compound  space group  theory  remark  formation energy [eV atom⁻¹]
BiIn$_{4}$As$_{2}$Sb  P-4m2, #115  WC  doubtful: it includes the strain energy of another functional's geometry  -0.1
Cs2GeF2Br2Cl2  Fmmm  r2SCAN  -  -2.0
ordered Ba$_{0.5}$Sr$_{0.5}$In$_{2}$O$_{4}$  P-31m, #162  MS2  doubtful: it includes the strain energy of another functional's geometry  -1.8
Fe$_{3}$Pt$_{2}$Co$_{3}$  R-3m, #166  MACE-MPA-0 (machine-learned potential)  -  0.0